First-principles data

crystal & space group & theory & remark & B$_0$ [GPa] \\
\hline
ordered HgAl$_{0.5}$Ga$_{1.5}$Se$_2$ & #8 & DFT-r2SCAN & - & 20 \\
Ga$_2$PtHf$_2$ & #12 & SevenNet-l3i5 (machine-learned potential) & - & 126 \\
Zn2Lu2AlGaSe2Te6 & P1 & SevenNet-l3i5 (machine-learned potential) & - & 27 \\
Al$_3$As$_2$Sb & #31 & PET-OMAD-S+D3(BJ) (machine-learned potential) & - & 65 \\
CaY3Bi4 & P2/c & MACE-MPA-0 (machine-learned potential) & - & 41 \\
Sc2In3AlN6 & P31m & DFT-PBEsol & - & 149 \\
AlZr$_4$N$_2$ & #63 & DFT-PBEsol & - & 171 \\
Ru$_3$Ti$_2$Sc & #123 & PET-MAD-S 1.6 (machine-learned potential) & - & 161 \\
Zr8MoWGe6 & I-42m & DFT-r2SCAN & - & 150 \\
HfV & Pm-3m & DFT-r2SCAN & - & 117 \\
Tl$_6$SePo$_2$ & #12 & PET-MAD-S 1.6 (machine-learned potential) & - & 13 \\
MoW3Au8 & Imm2 & EAM (force field) & - & 166 \\
Be$_{2}$CuGaSe$_{4}$ (beryllium copper gallium selenide) & I$\bar{4}$2m, no. 121 & DFT-r2SCAN & - & 76 \\
ordered Al$_{0.25}$In$_{0.5}$Ga$_{0.25}$N & #82 & GFN1-xTB (tight binding) & - & 87 \\
ordered Cd$_{0.2}$Hg$_{0.8}$Te & #82 & PET-MAD-S 1.6 (machine-learned potential) & - & 38 \\
Bi$_3$Sr$_8$SbO$_2$ & #38 & MACE-MPA-0 (machine-learned potential) & - & 40 \\
RhNb$_4$Ti$_4$ & #139 & PET-MAD-S 1.6 (machine-learned potential) & doubtful: the cell is unstable against strain in DFT & 134 \\
CuCo$_2$Ru$_3$ & #38 & PET-OMat-S (machine-learned potential) & - & 197 \\
Ta3Nb5Pb & Imm2 & SevenNet-0 (machine-learned potential) & - & 155 \\
PoSe & #123 & PET-MAD-S 1.6 (machine-learned potential) & - & 56 \\
TiSiNbGe$_3$ & #5 & DFT-PBEsol & - & 147 \\
ZrSn3S7Se & Pm & MACE-MPA-0+D3(BJ) (machine-learned potential) & - & 39 \\
BaSrNiMoO6 & F-43m & MACE-MPA-0 (machine-learned potential) & - & 130 \\
Hf$_2$CSe MAX phase & - & PET-MAD-S 1.6 (machine-learned potential) & - & 154 \\
NbTiZr$_2$N$_4$ & #99 & MACE-MPA-0 (machine-learned potential) & - & 264 \\
Ga$_{13}$N$_2$ & #166 & PET-OMat-S (machine-learned potential) & - & 54 \\
CrTi$_5$N$_6$ & #12 & DFT-PBEsol & not the ground state & 288 \\
Pt$_3$Ni$_2$Sc & #65 & MACE-MPA-0 (machine-learned potential) & - & 175 \\
Zn$_4$AgAu$_2$ & #166 & MACE-MPA-0 (machine-learned potential) & - & 84 \\
Ni$_9$GeSb$_2$ & #123 & PET-OMat-S (machine-learned potential) & - & 175 \\
BiSb3Se8 & P1 & PET-MAD-S 1.6+D3(BJ) (machine-learned potential) & - & 23 \\
Zn2AgF5 & Cmcm & DFT-PBEsol & - & 74 \\